First-principles data

| formula | space group | functional | remark | result |
|---|---|---|---|---|
| ZrTaC2 | R-3m | PBEsol | - | density 10.47 g cm⁻³; mean nearest-neighbor separation 2.253 Å; cell length a 3.209 Å; lattice constant c 15.80 Å; average nearest-neighbor distance at the 6-coordinate Zr site 2.316 Å |
| LaScO3 | P3m1, no. 156 | revPBE | doubtful: it includes the strain energy of another functional's geometry | formation enthalpy -3.13 eV atom⁻¹ |